DFT results

1. Al₃B₂NP₄ (space group R3m, No. 160), on the lattice of Ga3B2NP4: r2SCAN mean distance to the closest neighbouring atom 2.016 Å, average distance from the Al site to its first coordination shell 2.148 Å
2. SrNa2SiS3Se (space group P1), on the lattice of SrAg2SiS3Se: PBEsol mean distance to the closest neighbouring atom 2.407 Å, mean bond length between the Na site and its 5 nearest neighbours 2.892 Å
3. gamma′-trinickel aluminide, +3.6% biaxial strain in the (110) plane, other dimensions held: r2SCAN mean distance to the closest neighbouring atom 2.493 Å, distance from nickel to the closest atom in its first coordination shell 2.493 Å, distance from Ni to its farthest first-shell neighbor 2.583 Å
4. BaAg4Sb2 (space group R-3m), on the lattice of SrAg4Sb2: PBEsol mean distance to the closest neighbouring atom 2.850 Å, mean bond length between the Ba site and its 14 nearest neighbours 3.554 Å
5. C₂HgN₂S₂ (space group P2₁/c, No. 14), on the lattice of C2HgN2Se2: HSE06+D3 mean distance to the closest neighbouring atom 1.480 Å, average distance from the S site to its first coordination shell 1.663 Å
6. CsLiCdSe₂ (space group I4̄m2, No. 119), on the lattice of CsLiCdS2: r2SCAN mean distance to the closest neighbouring atom 2.829 Å, mean bond length between the Se site and its 4 nearest neighbours 2.626 Å
7. Ta₂Al (space group Fmmm, No. 69), on the lattice of Mo2Al: r2SCAN mean distance to the closest neighbouring atom 2.658 Å, mean bond length between the Ta site and its 8 nearest neighbours 2.722 Å
8. Ba2AgP (space group R-3m), on the lattice of Ba2AgAs: r2SCAN mean distance to the closest neighbouring atom 3.333 Å, mean bond length between the P site and its 6 nearest neighbours 3.235 Å